DFT results

ordered Si0.5Ge0.5 (C2/m, No. 12), (001) slab, 20.1-Å-thick slab passivated with hydrogen; HSE06@PBE; theoretical band-gap energy: 1.39 eV [experimental value: Si0.5Ge0.5 (alloy, amorphous): optical gap 1.43 eV (film, hydrogenated a-Si,Ge:H, about 50 at.% Ge, magnetron sputtered, Tauc plot)]
ordered PbCl0.5I1.5 (P3m1, No. 156), neutral hydrogen in an interstitial position, 36 atoms per supercell, pure elements as reference; DFT (LDA) (remark: doubtful: it includes the strain energy of another functional's geometry); E_f: 1.87 eV
B1 ClCs, (001) slab, 6.9 Å thick; DFT (PBEsol); γ_surf: 0.09 J m⁻²
ordered Sn0.5Si0.5O2 (C2221, No. 20), neutral silicon vacancy, 24-atom host supercell; DFT (PBE) (remark: doubtful); maximum local spin moment: 0.865 μ_B